Crystal & System & Theory & Remark & Segregation energy relative to a substitutional site in bulk Mo (negative = favorable segregation) [eV] \\
\hline
Zr at the Σ5 symmetric tilt grain boundary with [001] tilt axis and (210) GB plane in bcc Mo & substituting on the most compressed Mo site, one solute atom per 0.89 nm² & r2SCAN & this method missed its lab check & -0.05 \\